Calculations on a Cd dopant on an Al site in wurtzite aluminium nitride (charge +1, spin 1, about C1 symmetry, nucleus: Al with 4 N at 1.87 to 1.89 Å, 1.89 Å from the atom with the most spin, the lower in isotropic coupling's size of 2 such) with DD-PBE0 on HSE06 geometries yield an aluminum-27 nuclear quadrupole coupling eQV_zz/h of -3.63 MHz and an integrated spin magnetization in the atom's Voronoi volume of -0.003 electrons.

With DD-PBE0 on HSE06 geometries, we obtain for an interstitial Ta atom in corundum (aluminum(III) oxide) (charge +2, spin 1/2, about Ci symmetry, nucleus: Al with 6 O at 1.80 to 2.01 Å, 2.9 Å from the atom with the most spin, mean of 2 alike) (remark: this charge is never the stable one; the sign means little, as η is near 1) an aluminum-27 nuclear quadrupole coupling eQV_zz/h of -3.34 MHz.